NbZrGe2 [Immm, no. 71] | DFT (PBEsol) (remark: doubtful: it includes the strain energy of another functional's geometry) | formation energy: -0.48 eV/atom
Sr3HfF10 [Pmmm] | DFT (PBE) | lowest optical phonon at the zone centre (negative if imaginary): 32.02 cm⁻¹
antiperovskite Ti3InC [Pm-3m] | DFT (PBEsol) | formation energy: -0.63 eV/atom
Nb5Ta2P7 [C2/m, no. 12] | DFT (PBE) | density of states within about 0.4 eV of the Fermi level: 0.598 states/eV per atom
GeSc2Se2Te2 [I-4m2, no. 119], -1.2% biaxial strain in the (001) plane | r2SCAN meta-GGA | volume: 25.7 Å³/atom
Mo2NbCoO10 [P4mm, no. 99] | DFT (PBE) | mean electron effective mass: 1.18 m_e
Al2Ga3ScP6 [P3m1, no. 156] | DFT (PBEsol) | mean electron effective mass: 0.70 m_e
NbIr2RuO8 [Cmm2, no. 35], -1% biaxial strain in the (001) plane | DFT (PBEsol) | density of states within about 0.4 eV of the Fermi level: 0.419 states/eV per atom | energy relative to the unstrained cell: 2.471 meV/atom | mean in-plane stress, positive in tension: -3.379 GPa
FeNiO2 [P4/mmm] | MACE-MPA-0 (machine-learned potential) | volume: 10.2 Å³/atom
Sn2Ge3Si3 [Pm, no. 6], -1.2% biaxial strain in the (001) plane | GFN1-xTB (tight binding) | volume: 24.8 Å³/atom
magnesium silicon arsenide (MgSiAs2) [Pna21, no. 33], on the lattice of MgSiP2 | DFT (PBEsol) | hole mass (harmonic mean over directions): 0.351 m_e
Hf3VO8 [Amm2] | MACE-MPA-0 (machine-learned potential) (remark: without LO-TO splitting) | highest zone-center phonon frequency: 697 cm-1